Q: What does r2SCAN + transition-state theory with a kT/h prefactor give for regular In-O bond near the a-HfO₂/a-InGaZn₄O₇ interface (0.7 Å into the amorphous InGaZn4O7 from interface 2, total charge 0, reaction: In-O + H2 → In-H + H-O) (remark: one path at one site in one model; not checked against measurements)?
A: The log10 of the forward rate constant (s⁻¹) from the ZPE-corrected barrier at 125 °C is -5.1, the log10 of the forward rate constant (s⁻¹) from the ZPE-corrected barrier at 400 °C is 2.5, the base-10 logarithm of the reverse rate constant (s⁻¹) including zero-point energy at 125 °C is -2.0 and the base-10 logarithm of the reverse rate constant (s⁻¹) including zero-point energy at 400 °C is 4.3.

Q: What does r2SCAN + transition-state theory with a kT/h prefactor give for an O vacancy near the interface of HfO₂/SiO₂ on the Si(110) substrate (0.5 Å into the amorphous SiO2 from interface 1, the upper (110) face of Si against SiO2, total charge 0, reaction: Si-Si + H2 → Si-H + H-Si) (remark: one path at one site in one model; not checked against measurements)?
A: The log10 of the forward rate constant (s⁻¹) from the ZPE-corrected barrier at 125 °C is -1.3, the log10 of the forward rate constant (s⁻¹) from the ZPE-corrected barrier at 400 °C is 4.7, the base-10 logarithm of the reverse rate constant (s⁻¹) including zero-point energy at 125 °C is -9.9 and the base-10 logarithm of the reverse rate constant (s⁻¹) including zero-point energy at 400 °C is -0.4.